Simulation summary

## Sr2ScNbO6 (space group P4/mbm)
DFT-LDA results
remark: doubtful: it includes the strain energy of another functional's geometry
total energy with respect to the I4/m-ordered phase: 57.61 meV atom⁻¹

## ScPb2TaO6 (space group P4/mcc)
AM05 results
remark: doubtful: it includes the strain energy of another functional's geometry
total energy with respect to the I4/m-ordered phase: 23.51 meV atom⁻¹

## Sr2CrTaO6 (space group P4/mbm)
PBEsol+U results
remark: not the ground state; doubtful: it includes the strain energy of another functional's geometry
total energy with respect to the I4/m-ordered phase: 36.29 meV atom⁻¹

## Sr2TiPtO6 (space group P4/mbm)
DFT (PBEsol) results
total energy with respect to the I4/m-ordered phase: 14.43 meV atom⁻¹

## Sr2RuMnO6 (space group P4/mcc)
r2SCAN meta-GGA results
remark: doubtful: the cells may be in different spin or electronic states, so their differences needn't come from the stated change
total energy with respect to the I4/m-ordered phase: -43.76 meV atom⁻¹

## Rb2AgHoF6 (space group P4/mcc)
mBEEF results
remark: doubtful: it includes the strain energy of another functional's geometry
total energy with respect to the I4/m-ordered phase: 27.87 meV atom⁻¹